Simulation summary

Crystal, Symmetry, System, Functional, Remark, Result
Si(110)/SiO₂/HfO₂ stack, -, "O atom (bonded to 1 H at 0.97 Å, 1 Si at 1.71 Å and 1 Hf at 2.17 Å; bonded to the added H; 1.4 Å into the amorphous SiO2 from the SiO2/HfO2 interface nearest the channel's lower face) at interstitial H (charge +1; 1.5 Å into the amorphous SiO2 from the SiO2/HfO2 interface nearest the channel's lower face) in a stack", HSE06 hybrid DFT, one small model of the interface, ground-state IAO charge of O -0.78 e
amorphous Al2O3 on amorphous In3GaZn2O8, -, "O vacancy with added N (charge +1; 5.2 Å into the amorphous Al2O3 from the interface; nearest its centre are N at 0.0 Å, O at 1.5 Å and Al at 1.9 Å) in a stack", PBEsol on HSE06 geometries, atoms' shifts narrowly missed their lab check; one small model of the interface; includes a wider rearrangement of the stack, "initial-state O 1s XPS shift produced by the defect at a single atomic site 1.5 Å from its center 2.04 eV; initial-state Al 2p XPS shift produced by the defect at a single atomic site 1.9 Å from its center 0.28 eV; defect-induced initial-state Al 2p binding-energy shift averaged over 2 atoms 2.0 Å from the defect center -0.03 eV; initial-state ΔBE(O 1s) due to the defect (single atom, 3rd highest ΔBE of 3 site types 2.7 Å from defect center) 0.04 eV; defect-induced initial-state O 1s binding-energy shift for one atom 2.7 Å from the defect center (2nd highest value among 3 site types at that distance) 0.42 eV; defect-induced O 1s XPS binding energy shift in the initial-state approximation for the one atom of the highest-valued of 3 types located 2.7 Å from the center of the defect 0.72 eV"
rhombohedral lanthanum aluminate, -, "V_O-V_Al associate, in its lowest form at each charge", HSE06 hybrid DFT, "rough, as the host's stress is far from linear; not checked against measurements", "min eig(P_ij), elastic dipole tensor, q = -3, E_F − E_VBM = 0 (positive for expansion) 3.3 eV; P_2 (principal elastic dipole components ordered P_1 ≤ P_2 ≤ P_3, positive = expansive), q = -3, E_F = E_VBM 11.2 eV; largest elastic dipole eigenvalue at charge -3, Fermi energy at the valence-band maximum (positive if the lattice expands) 12.3 eV"
"(In, Sb) co-doped anatase TiO₂ (4 In_Ti + 4 Sb_Ti in 8 f.u.)", -, "lowest arrangement found, stress-free, space group I-4m2, the ideal anatase cell's axes a ≤ b", PBEsol on r2SCAN+rVV10 geometries, not checked against measurements, ⟨Z*_aa⟩ of Sb 5.29 e; mean Born effective charge Z*_bb of Sb 5.29 e; average c-axis Born charge of antimony 4.33 e; ⟨Z*_aa⟩ of In 3.16 e; mean Born effective charge Z*_bb of In 3.16 e; average c-axis Born charge of indium 3.72 e
scission of surface-bound SiI₃CH₂CHCH₂ into surface-bound CH₂CHCH₂ and SiI₃ on the Co/Si termination of CoSi(100), -, -, r2SCAN+rVV10//rev-vdW-DF2, "the same calculation in rev-vdW-DF2 missed its lab check; a lower path, on which other bonds change too, may exist; the slab's lower magnetic state isn't used", "forward activation barrier from the adsorbed reactant 1.29 eV; apparent activation barrier, referenced to the gas-phase reactant -1.37 eV"
reaction Ti(Cp)* → Ti(cyclo[CCHCHCHCH])* + H* on Si/Ti-terminated C54-TiSi2(131) (axes a < b < c), -, -, RPBE//rev-vdW-DF2, this method puts whole depositions too far uphill, ΔE_rxn (species adsorbed separately) 0.66 eV
amorphous In-Ga-Zn oxide (In:Ga:Zn = 1:1:2), -, "O atom (bonded to 1 In and 2 Ga at 1.84 to 2.15 Å), defect-free, quenched sample 6", LAK on r2SCAN geometries, such values missed their lab check; a learned potential made the glass, oxygen-17 quadrupolar coupling C_Q -3.83 MHz
amorphous Si₃N₄ surface with 4.3 NH₂ nm⁻² and 4.3 NH nm⁻², -, "reaction NH2* + EtSH → SEt* + NH3 (EtSH = ethanethiol), 1.16 nm² cell, gas at 10 Pa", transition-state theory on rev-vdW-DF2//r2SCAN+rVV10, this method missed its lab check on sticking probabilities; its edge-sharing tetrahedra may be unusually reactive; one patch of a glass that a learned potential made; the slab has a lower form, "log10 of the site-normalized net reaction rate in s⁻¹ at 150 °C, with competing channels neglected -6.8; log10 of the site-normalized net reaction rate in s⁻¹ at 250 °C, with competing channels neglected -5.6; log10 of the site-normalized net reaction rate in s⁻¹ at 350 °C, with competing channels neglected -4.8; log10 of the site-normalized net reaction rate in s⁻¹ at 450 °C, with competing channels neglected -4.2"
gaseous IrF2Cl2⁺, -, cation of: dichlorodifluoroiridium, ωB97M-V//ωB97X-D3(BJ), a ground state's spin is unsure, 2S+1 (ground state) 1
amorphous ternary oxide containing gallium and zinc in a mole ratio of 1 to 1, -, "O atom (bonded to 2 Ga and 1 Zn; 3.91 Å from the defect) at interstitial H (charge -1; as a hydroxyl; nearest metals Ga at 2.3 Å, Zn at 2.5 Å, Zn at 2.8 Å, Zn at 2.9 Å and Zn at 3.0 Å)", LAK on r2SCAN geometries, "such values missed their lab check; a learned potential made the glass; metals trap two of the electrons, and in HSE06 such forms are almost never as stable as charge +1; includes a lasting rearrangement of the glass", oxygen-17 quadrupolar coupling C_Q 3.99 MHz
polar orthorhombic ZrO₂ with Ce substituting for 6.25% of the cations, -, "clamped to the polar phase's (001) plane at 0% biaxial strain, in its own lowest orientation, one quasi-random Zr30Ce2O64 cell", r2SCAN+rVV10, -, unit-cell volume per cation site 34.38 Å^3; mean in-plane stress (tensile positive) 0.0 GPa
SiBrI₃(ads) on NbSi₂(101̄2) with Si termination, -, -, r2SCAN+rVV10//rev-vdW-DF2, the same calculation in rev-vdW-DF2 missed its lab check, E_ads (negative if bound) -0.80 eV; formation energy w.r.t. HBr(g) + SiH₄(g) + HI(g) + H₂(g) -3.64 eV
"CH₃N(CH₂)CHCHN(CH₂)CH₃ adsorption on Ni-terminated δ-Ni₂Si(100), axes ordered b < a < c", -, -, rev-vdW-DF2, -, adsorbate net charge from Bader charge analysis -0.03 e; ΔΦ (after minus before adsorption) at one adsorbate per 1.05 nm² -1.19 eV; highest-frequency harmonic mode of the adsorbate 3088 cm⁻¹
formation of Hhfac* and OOH* from hfac* and H₂O₂* on Rh(111), -, "Hhfac: hexafluoroacetylacetone (enol), hfac: hexafluoroacetylacetonate", harmonic transition-state theory on optB88-vdW//rev-vdW-DF2, the same calculation in rev-vdW-DF2 missed its lab check on barriers; a bond is so stretched that an adsorbate may be little more than its pieces, log10 of the backward rate constant in site⁻¹ s⁻¹ at 300 °C and unit coverages 8.9
product complex of the gas-phase protolysis Ni(CH2CHCH2)Cp + HCOOH → Ni(HCOO)Cp + CH3CHCH2, -, singlet, ωB97M-V//ωB97X-D3(BJ), not checked against measurements, 298 K enthalpy referenced to the isolated reactants -57.8 kJ/mol
wurtzite-structure GaN with 8.33% of its cation sites occupied by Lu, -, "stress-free, one quasi-random Ga44Lu4N48 cell", DFT (PBEsol), the same calculation in r2SCAN+rVV10 missed its lab check, "ε_∞,⊥ 6.00; ε_zz^∞ (z ∥ c) 6.19"
CH₃CCH(ads) → CH₃CC(ads) + H(ads) on ε-TaN(101̄1) (N termination), -, -, RPBE//rev-vdW-DF2, -, "forward activation barrier from the adsorbed reactant 1.30 eV; apparent activation barrier, referenced to the gas-phase reactant -1.16 eV"
surface reaction CH₂C(O)CHC(CH₂)O* + O* ⟶ CH₂C(O)CHC(CH)O* + OH* on the Mo(111) slab, -, -, harmonic transition-state theory on optB88-vdW//rev-vdW-DF2, the same calculation in rev-vdW-DF2 missed its lab check on barriers, log10 of the forward reaction rate per site in s⁻¹ at unit coverages and 200 °C -0.5; log10 of the forward reaction rate per site in s⁻¹ at unit coverages and 300 °C 1.9; log10 of the forward reaction rate per site in s⁻¹ at unit coverages and 400 °C 3.6; log10 of the backward rate constant in site⁻¹ s⁻¹ at 300 °C and unit coverages 7.1
baddeleyite (zirconia), -, Zn_Zr, r2SCAN with HSE06 band edges, the host's gap may be too narrow; the carriers probably lie mostly on the host's atoms, (0/-2) level relative to the valence band maximum 1.27 eV; (0/-2) level's depth below the conduction band minimum 3.94 eV
bare Ru(0001) slab, -, "reaction RuO4 → RuO4* (between the inhibitors) at a full inhibitor layer of CF3COOH (bound by CF3COOH → C2O2F3* + ½ H2; 6.3 per nm²), 1.57 nm² cell, gas at 10 Pa", transition-state theory on rev-vdW-DF2//r2SCAN+rVV10, "not checked against measurements; from a constrained structure, not a true saddle; the inhibitors move aside, over an unknown barrier; the top may be a constrained point on the way into the layer; with estimated vibrations", "log10 of the surface reaction rate constant relative to the adsorbed state, k in s⁻¹, T = 250 °C -18.6"
"amorphous MoO₃ with an OH density of 4.1 nm⁻², as a model of native Mo oxide", -, "reaction O-H* + MoCl5 → O-MoCl4* + HCl at a full inhibitor layer of 3-hexyne (bound by hexyne + H* → C6H11*; 2.7 per nm²), less one molecule per cell,, 1.46 nm² cell", HSE06-D3(BJ)//r2SCAN+rVV10, "not checked against measurements; from a constrained structure, not a true saddle; one patch of a glass that a learned potential made; the constraint may raise the top; the products lie above the transition state", "saddle-point energy relative to the isolated reactants 0.05 eV; inhibitor-induced shift in transition-state energy (inhibited minus uninhibited surface, each at its best site) 0.17 eV"
alpha-quartz silica, "P3₂21, no. 154", "Cuᵢ-C_O associate, charge 0, spin 1/2, about C1 symmetry", PBEsol on HSE06 geometries, -, combined contribution of all carbon atoms to the net spin magnetisation 0.64 electrons; combined contribution of all copper atoms to the net spin magnetisation 0.17 electrons; combined contribution of all oxygen atoms to the net spin magnetisation 0.13 electrons; combined contribution of all silicon atoms to the net spin magnetisation 0.06 electrons
isolated neutral O–Mn atom pair, -, "lowest electronic state found, spin-unrestricted", scalar-relativistic r2SCAN, -, N↑ − N↓ at 0.9 Å separation 1; N↑ − N↓ at 1 Å separation 1; N↑ − N↓ at 1.1 Å separation 1; N↑ − N↓ at 1.2 Å separation 5; N↑ − N↓ at 1.3 Å separation 5; N↑ − N↓ at 1.4 Å separation 5
Al₀.₂₅Ga₀.₇₅N grown pseudomorphically on GaN(0001), -, "N atom (bonded to 1 H at 1.00 Å, 1 Al at 1.91 Å and 2 Ga at 1.97 Å; bonded to the added H; 3.9 Å into the Al0.25Ga0.75N from the interface at the N face (000-1) of GaN) at interstitial H (charge +1; 4.9 Å into the Al0.25Ga0.75N from the interface at the N face (000-1) of GaN) in a stack", HSE06 ΔSCF, atoms' shifts narrowly missed their lab check; one small model of the interface; the alloy is an ordered stand-in; includes this model's interface dipole, N 1s core-level shift relative to the mean binding energy inside defect-free GaN 1.24 eV
H-covered Si(001)-2×1, -, "reaction SnCl4(g) + H* → SnCl3* + HCl(g) (exchange with a surface group; the two bonds swap partners) at a surface Si atom, 2.36 nm² cell", transition-state theory on ωB97M-V//r2SCAN+rVV10, not checked against measurements; a higher saddle may lie on the way; other bonds change too, log10(k/s⁻¹) from the adsorbed state at 800 °C 7.0; log10(k/s⁻¹) from the adsorbed state at 1000 °C 7.9
"hydroxylated monoclinic HfO2(-111), with 2.3 terminal OH and 2.3 bridging OH per nm²", -, "band of the bend of OH bonded to two Hf (the highest in wavenumber of 5 such; 2 modes per cell) at the reacting site after the step (O)2HfCl2* + H2O → (O)2HfCl(OH)* + HCl (earlier: HfCl4 binds at O-H and loses Cl as HCl, then the grafted group loses Cl as HCl to another O-H), 1.3 nm² cell", rev-vdW-DF2, such values missed their lab check in r2SCAN+rVV10; the product may have lower forms, mean harmonic wavenumber weighted by IR intensity 1067 cm⁻¹
tetragonal (P42/nmc) phase of ZrO₂ with cation-site Sc on 12.5% of cation sites and anion-site F on 6.25% of anion sites, -, "stress-free, one quasi-random Zr28Sc4O60F4 cell", r2SCAN+rVV10, not checked against measurements, B_VRH 177 GPa; G_H 61 GPa
(110) ZnF₂, -, "reaction Zn* + F* + HNMe2(g) → Zn(NMe2)* + HF(g) at a top Zn atom (originally bonded to 5 F), 1.65 nm² cell", ωB97M-V//r2SCAN+rVV10, not checked against measurements, energy of reaction for ligand uptake 0.94 eV
amorphous In-Ga-Zn-O (In:Ga:Zn = 1:1:4), -, "O atom (bonded to 3 Zn at 1.86 to 1.88 Å), defect-free, quenched sample 2", HSE06 on r2SCAN geometries, such values missed their lab check; a learned potential made the glass, oxygen-17 quadrupolar coupling C_Q 4.86 MHz
clean α-Al₂O₃(0001) surface, -, "Cl atom (bonded to Al, and to Al of the surface; one of 3 alike) of intact adsorbed AlCl3, coverage 0.73 per nm²", r2SCAN ΔSCF on r2SCAN+rVV10 geometries, not checked against measurements, chemical shift ΔE_b of the chlorine 2p3/2 binding energy relative to chlorine bonded to aluminum in AlCl₃ vapour -1.44 eV; initial-state Cl 2p3/2 chemical shift referenced to Al-bonded Cl in the free AlCl₃ molecule -0.32 eV; Cl 2p3/2 final-state shift (screening part only) vs. Al-bonded Cl in AlCl₃(g) -1.12 eV
dissociative electron capture by gaseous RuOCl to give RuCl⁻ and atomic oxygen, -, -, ωB97M-V//ωB97X-D3(BJ), not checked against measurements; a ground state's spin is unsure, thermochemical threshold at 0 K 3.13 eV
zinc oxide, "P6₃mc, no. 186", (0001) intrinsic stacking fault with ...ABABCACA... stacking, LDA on r2SCAN geometries, -, "electron potential energy discontinuity at the fault, positive if higher on the cation-face side -0.147 eV"